Simulation summary

Formula & Space group & Method & Field gradient Vzz (Na) [×10²¹ V/m²] & Field gradient's asymmetry (Na) & Quadrupole coupling size (Na) [MHz] & Highest NQR line (Na) [MHz] \\
\hline
NaIn3Cl4 & Pmn21 & r2SCAN+rVV10 & 1.11 & 0.01 & 2.79 & 1.39 \\